Q: What does HSE06 on r²SCAN geometries give for an O atom (bonded to 1 In, 1 Ga and 2 Zn; 3.18 Å from the defect) at an O vacancy (charge +2; the missing O was bonded to 1 Ga and 2 Zn; nearest metals Zn at 2.0 Å, Zn at 2.0 Å, Ga at 2.6 Å, Ga at 2.9 Å and In at 3.7 Å) in InGaZnO4 in the amorphous state (remark: such values missed their lab check; a learned potential made the glass; includes a lasting rearrangement of the glass)?
A: The electric quadrupole coupling constant C_Q of the O-17 nucleus is -3.34 MHz.

Q: What does r²SCAN ΔSCF on r²SCAN+rVV10 geometries give for a C atom (in C6H15HfN2; bonded to H, N, C and Hf) of the adsorbed product of the step O-Hf(NEtMe)3* → O-Hf(NEtMe)(NMeCHMe)* + HNEtMe (earlier: Hf(NEtMe)4 binds at O-H and loses NEtMe as HNEtMe) on α-cristobalite SiO2 (101) with silanol number α_OH = 4.9 nm⁻² (single silanols) (0.61 nm⁻² coverage) (remark: not checked against measurements; the product may have lower forms)?
A: The C 1s binding energy shift relative to C bonded to 2 H, N and C in gas-phase Hf(NEtMe)4 is -1.99 eV, the initial-state part of the C 1s shift (relative to C bonded to 2 H, N and C in gaseous Hf(NEtMe)4) is -0.84 eV and the final-state (screening) part of the C 1s shift (relative to C bonded to 2 H, N and C in gaseous Hf(NEtMe)4) is -1.15 eV.

Task: estimate the RPBE//r²SCAN+rVV10 result for the reaction Hf* + F* + HCl(g) → HfCl* + HF(g) at a top Hf atom (originally bonded to already come out onto the surface, 6.3 Å from its site, and has 6 F) on fluorinated monoclinic HfO2(-111), with 18.3 F per nm² (in a rebuilt form of the surface, 1.31 nm² cell) (remark: not checked against measurements; the surface has many rebuilt forms, and lower ones may exist; the surface is metastable, as it has a lower form).
Answer: energy change on ligand uptake 0.31 eV